Computed values

clinocervantite (O2Sb), H_i | r2SCAN with HSE06 band edges | unpaired electrons (charge +1): 0.00 | unpaired electrons (charge 0): 1 | unpaired electrons (charge -1): 0.00
ordered Mg0.2Zn0.8S (space group P3m1, no. 156), V_Zn, 1b site (1/3, 2/3, 0.7) | r2SCAN with HSE06 band edges | unpaired electrons (charge -1): 1 | unpaired electrons (charge -2): 0.00
O3PdSe (space group C2/m, no. 12), Fe_Pd | r2SCAN+rVV10 with HSE06 band edges | unpaired electrons (charge 0): 4
potassium lanthanum telluride (KLaTe2) (space group R-3m, no. 166), Sb_Te | r2SCAN+rVV10 with HSE06 band edges | unpaired electrons (charge +3): 0.00 | unpaired electrons (charge 0): 1 | unpaired electrons (charge -1): 0.00
zinc beryllium oxide (Zn2BeO3) (space group Imm2, no. 44), Zn_i | r2SCAN with HSE06 band edges (remark: further charges may be stable) | unpaired electrons (charge +2): 0.00 | unpaired electrons (charge +1): 1
tausonite (O3SrTi), N_O | r2SCAN with HSE06 band edges (remark: The perfect crystal gains by a distortion that a defect or a carrier set off in another calculation, so it is probably unstable at 0 K, and these numbers are for the undistorted form) | unpaired electrons (charge +3): 2 | unpaired electrons (charge +2): 1 | unpaired electrons (charge +1): 0.00 | unpaired electrons (charge -1): 0.00
barium lanthanum tantalum oxide (Ba2LaTaO6) (space group C2/m, no. 12), Cr_Ta | r2SCAN with HSE06 band edges | unpaired electrons (charge +1): 0.00 | unpaired electrons (charge 0): 1 | unpaired electrons (charge -1): 2 | unpaired electrons (charge -2): 3
lithium rhenium oxide (Li5ReO6) (space group C2/m, no. 12), V_Re | r2SCAN with HSE06 band edges | unpaired electrons (charge +3): 0.00 | unpaired electrons (charge +2): 1 | unpaired electrons (charge +1): 0.00 | unpaired electrons (charge 0): 1 | unpaired electrons (charge -1): 0.00 | unpaired electrons (charge -2): 1
barium copper selenide (BaCu2Se2) (space group Pnma, no. 62), H_i | r2SCAN with HSE06 band edges | unpaired electrons (charge +1): 0.00 | unpaired electrons (charge 0): 1 | unpaired electrons (charge -1): 0.00
α-quartz GeO2 (space group P3121, no. 152), H_i | r2SCAN with HSE06 band edges | unpaired electrons (charge +1): 0.00 | unpaired electrons (charge 0): 1 | unpaired electrons (charge -1): 0.00
magnesium beryllium selenide (MgBeSe2) (space group I-42d, no. 122), Mn_Mg | r2SCAN with HSE06 band edges (remark: Its formation energy is below zero at every Fermi level, so either the crystal takes up this defect in bulk, or a competing phase that would limit it isn't listed) | unpaired electrons (charge +1): 4 | unpaired electrons (charge 0): 5
strontium bismuth oxide (Sr2Bi2O5) (space group P21/m, no. 11), Li_Sr, crystallographic site 2e, x/a = 0.11, y/b = 0.25, z/c = 0.15 | r2SCAN with HSE06 band edges (remark: further charges may be stable) | unpaired electrons (charge 0): 1 | unpaired electrons (charge -1): 0.00
BaCu2GeS4 (space group P3121, no. 152), Sb_Ge | r2SCAN with HSE06 band edges | unpaired electrons (charge +1): 0.00 | unpaired electrons (charge 0): 1 | unpaired electrons (charge -1): 0.00
MgO4Se (space group Cmcm, no. 63), V_O, Wyckoff site 8f, x = 0, y = 0.24, z = 0.04 | r2SCAN with HSE06 band edges (remark: further charges may be stable) | unpaired electrons (charge +1): 1 | unpaired electrons (charge 0): 0.00
potassium tantalum sulfide (KTaS5) (space group P21/c, no. 14), V_Ta, crystallographic site 4e, x/a = 0.04, y/b = 0.07, z/c = 0.74 | r2SCAN with HSE06 band edges (remark: further charges may be stable) | unpaired electrons (charge +1): 0.00 | unpaired electrons (charge 0): 1
orthorhombic As2O5, N_O, site at 0.21 0.22 0.25, multiplicity 4, Wyckoff letter a | r2SCAN with HSE06 band edges | unpaired electrons (charge +1): 0.00 | unpaired electrons (charge 0): 1 | unpaired electrons (charge -1): 0.00
CaHfTi2O7 (space group P-1), Ti vacancy, site 2i at 0.08 0.48 0.25 | r2SCAN with HSE06 band edges | unpaired electrons (charge +4): 0.00 | unpaired electrons (charge +3): 1 | unpaired electrons (charge +2): 0.00 | unpaired electrons (charge +1): 1 | unpaired electrons (charge 0): 2 | unpaired electrons (charge -3): 1
zinc-blende GaAs (space group F-43m), Co on Ga's site | r2SCAN with HSE06 band edges (remark: further charges may be stable) | unpaired electrons (charge 0): 2 | unpaired electrons (charge -1): 3
barium vanadium oxide (Ba3V2O8) (space group R-3m, no. 166), O_i | r2SCAN with HSE06 band edges | unpaired electrons (charge +2): 0.00 | unpaired electrons (charge +1): 1 | unpaired electrons (charge 0): 0.00 | unpaired electrons (charge -1): 1 | unpaired electrons (charge -2): 0.00
rock salt SSr, La_Sr | r2SCAN+rVV10 with HSE06 band edges (remark: further charges may be stable) | unpaired electrons (charge +1): 0.00 | unpaired electrons (charge 0): 1
ordered LiTa0.25Nb0.75O3 (space group R3, no. 146), Ti_Ta | r2SCAN with HSE06 band edges (remark: further charges may be stable) | unpaired electrons (charge +3): 0.00 | unpaired electrons (charge +2): 1 | unpaired electrons (charge -1): 0.00
barium indium oxide (BaIn2O4) (space group P21/m, no. 11), V_O, crystallographic site 2e, x/a = 0.64, y/b = 0.25, z/c = 0.07 | r2SCAN with HSE06 band edges (remark: further charges may be stable) | unpaired electrons (charge +2): 0.00 | unpaired electrons (charge +1): 1 | unpaired electrons (charge 0): 0.00
Ca4TiN4 (space group P-1), Co on Ti's site | r2SCAN with HSE06 band edges | unpaired electrons (charge +2): 1 | unpaired electrons (charge +1): 0.00 | unpaired electrons (charge 0): 5 | unpaired electrons (charge -1): 4 | unpaired electrons (charge -2): 3
thortveitite-type O7P2Zn2, Al_Zn | r2SCAN with HSE06 band edges (remark: further charges may be stable) | unpaired electrons (charge +1): 0.00 | unpaired electrons (charge 0): 1